Computed values

[CoF3(H2O)2]- in aqueous media, trigonal bipyramidal, quartet by B3LYP-D4/C-PCM with no outer waters => shortest Co–F bond distance 1.938 Å, max. Co-F bond distance 1.945 Å, length of the shortest Co–OH₂ bond 2.172 Å, largest Co–O_w bond distance 2.313 Å
[CoF4(H2O)2]- in aqueous media, octahedral, singlet by B3LYP-D4/C-PCM with no outer waters => shortest Co–F bond distance 1.837 Å, max. Co-F bond distance 1.858 Å, Co–O_w bond distance 1.968 Å